Simulation summary

Q: What does ωB97X-D3(BJ) give for the gas-phase silylation Pt(CH2CHCH2)2 + Si2H6 → Pt(CH2CHCH2)(SiH3) + SiH3CH2CHCH2?
A: The Pt-Si distance (new bond in the first product) is 2.33 Å, the Pt-Si Mayer bond order (new bond in the first product) is 1.01, the Hirshfeld charge on the Pt in the first product is 0.17 e, the Si-C distance (new bond in the second product) is 1.88 Å, the Si-C Mayer bond order (new bond in the second product) is 1.03 and the Hirshfeld charge on the Si in the second product is 0.31 e.

Task: estimate the ωB97X-D3(BJ) result for the gas-phase silylation PtCl2(CO)2 + Si2H6 → Pt(SiH3)Cl(CO)2 + SiH3Cl.
Answer: Pt-Si distance (new bond in the first product) 2.36 Å, Pt-Si Mayer bond order (new bond in the first product) 0.83, Hirshfeld charge on the Pt in the first product 0.20 e, Si-Cl distance (new bond in the second product) 2.05 Å, Si-Cl Mayer bond order (new bond in the second product) 1.13 and Hirshfeld charge on the Si in the second product 0.34 e